Calculated properties

| crystal | symmetry | system | method | remark | result |
|---|---|---|---|---|---|
| gas-phase ion-pair formation e⁻ + BEtCl2 → BEtCl⁺ + Cl⁻ + e⁻ | - | - | B2GP-PLYP-D3(BJ)//ωB97X-D3(BJ) | not checked against measurements | thermochemical threshold Eth(0 K) 8.18 eV |
| adsorbate-free amorphous HfO2 | - | ligand transfer O* + TiF4 → O-TiF3* + F*, which hands F to a top Hf atom (originally bonded to 5 O), 1.19 nm² cell | rev-vdW-DF2//r2SCAN+rVV10 | not checked against measurements; a higher saddle may lie on the way; one patch of a glass that a learned potential made | transition-state energy relative to the separated reactants -1.84 eV; Ea,rev 0.08 eV |
| the gas-phase reaction Hf(tBu)(OMe)3 → Hf(OMe)3 + tBu | - | - | a collision-limit estimate on ωB97M(2)//PBE0-D3(BJ) | not checked against measurements | maximum possible log10 k∞ at 200 °C, k∞ in s⁻¹ -9.0; maximum possible log10 k∞ at 300 °C, k∞ in s⁻¹ -3.7; maximum possible log10 k∞ at 400 °C, k∞ in s⁻¹ 0.1 |
| a-Si3N4 with 4.3 NH2/nm² and 4.3 NH/nm² | - | reaction N-H* + ZrCp(NMe2)3 → N-Zr(NMe2)3* + CpH (ZrCp(NMe2)3 = (cyclopentadienyl)tris(dimethylamido)zirconium), 1.16 nm² cell | HSE06-D3(BJ)//r2SCAN+rVV10 | not checked against measurements; includes a surface proton's move; its edge-sharing tetrahedra may be unusually reactive; one patch of a glass that a learned potential made; the slab has a lower form | energy change of reaction from isolated reactants to adsorbed products -0.90 eV; reaction energy to the fully separated products, referenced to the separated reactants -0.33 eV; by-product desorption energy 0.57 eV |
| SiO2 on Si(001) | - | Si dangling bond (backed by three Si, a model of the Pb1 centre) with added Br near the interface, 0.7 Å into the Si from interface 2 | HISS | one site in one model; the site was built around H, so may be tight; a lower structure may be missing; not checked against measurements | passivation reaction energy referenced to molecular Br2 (EF at Si mid-gap, negative = exothermic) -1.84 eV; ΔE_pass (from HBr, 1/2 H2 released, EF at Si midgap, negative if exothermic) -1.27 eV |
| reaction HCl* → Cl* + H* on Al-terminated θ-CuAl2(001) precovered with 9.6 Cl per nm² | - | 1.46 nm² cell | harmonic transition-state theory on r2SCAN+rVV10//rev-vdW-DF2 | the same calculation in rev-vdW-DF2 missed its lab check on clean surfaces' barriers; the surface itself rearranges; the layer has a lower arrangement that the search missed; may include a further rebuilding of the surface | decadic logarithm of the forward rate coefficient in s⁻¹ at 200 °C 6.3; decadic logarithm of the forward rate coefficient in s⁻¹ at 300 °C 7.3; decadic logarithm of the forward rate coefficient in s⁻¹ at 400 °C 8.0 |
| LaAlSi2 | P-3m1 | r2SCAN structure | HSE06 | - | (ρ₀λ)_a, constant mean free path 17.9 ×10⁻¹⁶ Ω m²; ρλ along the c axis at constant λ 143 ×10⁻¹⁶ Ω m²; ρ0λ from the directionally averaged conductivity in the constant-mean-free-path approximation 25.2 ×10⁻¹⁶ Ω m² |
| 3C-SiC | F-43m | vacancy of Si, 3C polytype, charge +1, spin 1/2, about C2v symmetry, nucleus: Si with 4 C at 1.86 to 1.90 Å, 3.72 Å from the atom with the most spin, mean of 4 alike | HSE06 | a lower, rearranged state exists; the state is in doubt; may be spin-contaminated | Voronoi atomic spin population ρ -0.005 electrons; s-orbital spin population in the atom's PAW sphere 0.001 electrons; p contribution to the site's PAW-sphere spin magnetisation 0.004 electrons; atomic d spin population ρd (PAW sphere) -0.005 electrons |